Computed values

gas-phase ion-pair formation e⁻ + BH2(NHMe) → BH2⁻ + NHMe⁺ (rearranged) + e⁻ by B2GP-PLYP-D3(BJ)//ωB97X-D3(BJ) (remark: not checked against measurements; a ground state's spin is unsure) -> thermochemical threshold energy at 0 K 11.61 eV
gas-phase ion-pair formation e⁻ + SiCl3(StBu) → SiCl2(StBu)⁺ + Cl⁻ + e⁻ by r2SCAN-D4//ωB97X-D3(BJ) (remark: not checked against measurements) -> thermochemical threshold energy at 0 K 7.80 eV
the gas-phase ion-pair formation e⁻ + Se(CF3) → Se⁻ + CF3⁺ + e⁻ by B2GP-PLYP-D3(BJ)//ωB97X-D3(BJ) (remark: not checked against measurements) -> thermochemical threshold energy at 0 K 9.66 eV
dissociative electron ionisation of an isolated SnCl(NH2)3 molecule into Sn(NH2)3⁺, atomic chlorine and 2 outgoing electrons by r2SCAN-D4//ωB97X-D3(BJ) (remark: not checked against measurements; a structure keeps a stray imaginary mode) -> thermochemical threshold energy at 0 K 10.57 eV
gas-phase reaction e + SbOBr → SbO + Br⁺ + 2e by r2SCAN-D4//ωB97X-D3(BJ) (remark: not checked against measurements) -> thermochemical threshold energy at 0 K 14.79 eV
gas-phase dissociative ionization e⁻ + HCOOMe → O2CH + CH3⁺ + 2 e⁻, parent molecule: methyl formate by ωB97M-V//ωB97X-D3(BJ) -> thermochemical threshold energy at 0 K 13.60 eV
the gas-phase dissociative ionization e⁻ + 4-NCC6H4NH2 → C6H6N (SMILES Nc1cc[c]cc1) + CN⁺ + 2 e⁻, parent molecule: 4-aminobenzonitrile by r2SCAN-D4//ωB97X-D3(BJ) -> thermochemical threshold energy at 0 K 19.68 eV
dissociative electron capture by gaseous IrHCl3 to give IrCl3⁻ and atomic hydrogen by CCSD(T)//ωB97X-D3(BJ) (remark: not checked against measurements; a ground state's spin is unsure) -> thermochemical threshold energy at 0 K -0.81 eV
gas-phase reaction e + WO2(NH2)2 → WO(NH2)2 + O⁺ + 2e by CCSD(T)//ωB97X-D3(BJ) (remark: not checked against measurements) -> thermochemical threshold energy at 0 K 20.65 eV
the gas-phase dissociative ionization e⁻ + BH(OH2) → BH + H2O⁺ + 2 e⁻ by ωB97M-V//ωB97X-D3(BJ) (remark: not checked against measurements; a structure keeps a stray imaginary mode; the neutral has a lower form) -> thermochemical threshold energy at 0 K 12.82 eV
gas-phase ion-pair formation e⁻ + SnEtCl2 → SnCl2⁻ + C2H5⁺ + e⁻ by r2SCAN-D4//ωB97X-D3(BJ) (remark: not checked against measurements) -> thermochemical threshold energy at 0 K 7.44 eV
gas-phase ion-pair formation e⁻ + Ni(MeCp)2 → Ni(MeCp)⁺ + MeCp⁻ + e⁻ by r2SCAN-D4//ωB97X-D3(BJ) (remark: not checked against measurements; a ground state's spin is unsure) -> thermochemical threshold energy at 0 K 8.66 eV
dissociative electron ionisation of an isolated PbOCl molecule into PbCl⁺, atomic oxygen and 2 outgoing electrons by CCSD(T)//ωB97X-D3(BJ) (remark: not checked against measurements) -> thermochemical threshold energy at 0 K 10.02 eV
the gas-phase dissociative ionization e⁻ + AlCpCl → AlCp⁺ + Cl + 2 e⁻ by PBE0-D3(BJ)//ωB97X-D3(BJ) (remark: not checked against measurements) -> thermochemical threshold energy at 0 K 10.35 eV
e + CHF=CF → C2HF + F+ + 2e (dissociative ionization, gas phase), parent molecule: 1,2-difluorovinyl radical by CCSD(T)//ωB97X-D3(BJ) (remark: not checked against measurements) -> thermochemical threshold energy at 0 K 19.62 eV
gas-phase reaction e + SbO(OH) → Sb(OH) + O⁺ + 2e by B2GP-PLYP-D3(BJ)//ωB97X-D3(BJ) (remark: not checked against measurements) -> thermochemical threshold energy at 0 K 18.50 eV
gas-phase dissociative ionization e⁻ + GaMe(OtBu) → GaMe⁺ + OtBu + 2 e⁻ by B2GP-PLYP-D3(BJ)//ωB97X-D3(BJ) (remark: not checked against measurements) -> thermochemical threshold energy at 0 K 10.28 eV
gas-phase dissociative ionization e⁻ + Sc(MeCp)3 → Sc(MeCp)2⁺ + MeCp + 2 e⁻ by B2GP-PLYP-D3(BJ)//ωB97X-D3(BJ) (remark: not checked against measurements) -> thermochemical threshold energy at 0 K 8.14 eV
gas-phase dissociative electron attachment e⁻ + MeSO3H → SO2(OH) + CH3⁻, parent molecule: methanesulfonic acid by ωB97M-V//ωB97X-D3(BJ) (remark: not checked against measurements) -> thermochemical threshold energy at 0 K 3.26 eV
gas-phase ion-pair dissociation e⁻ + TeBr4 → TeBr3⁺ + Br⁻ + e⁻ by CCSD(T)//ωB97X-D3(BJ) (remark: not checked against measurements) -> thermochemical threshold energy at 0 K 6.05 eV
dissociative electron ionisation of an isolated RuOF2 molecule into RuOF⁺, atomic fluorine and 2 outgoing electrons by r2SCAN-D4//ωB97X-D3(BJ) (remark: not checked against measurements) -> thermochemical threshold energy at 0 K 13.75 eV
gas-phase dissociative ionization e⁻ + LaH(OMe)2 → LaH(OMe) + OCH3⁺ (rearranged) + 2 e⁻ by CCSD(T)//ωB97X-D3(BJ) (remark: not checked against measurements) -> thermochemical threshold energy at 0 K 11.98 eV
gas-phase ion-pair dissociation e⁻ + CoOBr2 → CoBr2⁺ + O⁻ + e⁻ by PBE0-D3(BJ)//ωB97X-D3(BJ) (remark: not checked against measurements; a ground state's spin is unsure) -> thermochemical threshold energy at 0 K 10.35 eV
gas-phase ion-pair dissociation e⁻ + MoF2Cl2 → MoFCl2⁺ + F⁻ + e⁻ by r2SCAN-D4//ωB97X-D3(BJ) (remark: not checked against measurements) -> thermochemical threshold energy at 0 K 10.42 eV
gas-phase reaction e + CdBr2 → CdBr + Br⁺ + 2e by ωB97M-V//ωB97X-D3(BJ) (remark: not checked against measurements) -> thermochemical threshold energy at 0 K 15.13 eV
gas-phase ion-pair formation e⁻ + phenol → OPh⁺ + H⁻ + e⁻ by B2GP-PLYP-D3(BJ)//ωB97X-D3(BJ) (remark: not checked against measurements) -> thermochemical threshold energy at 0 K 11.65 eV
the gas-phase dissociative electron attachment e⁻ + Zn(NCO)2 → Zn(NCO)⁻ + NCO by r2SCAN-D4//ωB97X-D3(BJ) (remark: not checked against measurements) -> thermochemical threshold energy at 0 K 2.11 eV
gas-phase dissociative ionization e⁻ + WCp2H2 → WCp2H + H⁺ + 2 e⁻ by PBE0-D3(BJ)//ωB97X-D3(BJ) (remark: not checked against measurements) -> thermochemical threshold energy at 0 K 16.65 eV
the gas-phase dissociative electron attachment e⁻ + CF3CH2CHF2 → CF3CH2⁻ + CHF2, parent molecule: 1,1,1,3,3-pentafluoropropane by B2GP-PLYP-D3(BJ)//ωB97X-D3(BJ) (remark: not checked against measurements) -> thermochemical threshold energy at 0 K 2.55 eV
dissociative electron capture by gaseous SbH2 to give SbH⁻ and atomic hydrogen by ωB97M-V//ωB97X-D3(BJ) (remark: not checked against measurements) -> thermochemical threshold energy at 0 K 1.37 eV
PH3⁺ + B⁻ ion-pair channel in gas-phase electron–B(PH3) collisions by r2SCAN-D4//ωB97X-D3(BJ) (remark: not checked against measurements; a ground state's spin is unsure) -> thermochemical threshold energy at 0 K 9.85 eV
gas-phase ion-pair dissociation e⁻ + SiHClBr → SiClBr⁺ + H⁻ + e⁻ by B2GP-PLYP-D3(BJ)//ωB97X-D3(BJ) (remark: not checked against measurements) -> thermochemical threshold energy at 0 K 10.80 eV